Computed values

Ga3BP4 (R3m) (under uniaxial strain of +1% in the [0001] direction) was studied in rVV10, where its energy relative to the unstrained structure equals 1.058 meV/atom and its tension-positive uniaxial stress equals 1.851 GPa. Al4TeSeS2 (R3m) (at 4 GPa) was studied in rev-vdW-DF2, where its frequency of the lowest Γ-point optical mode (negative values denote imaginary frequencies) equals 35.13 cm-1.